Simulation summary

## Al5Ga2PAs6 [Cm]
PET-OMAD-S (machine-learned potential) results
E_form: -0.4 eV per atom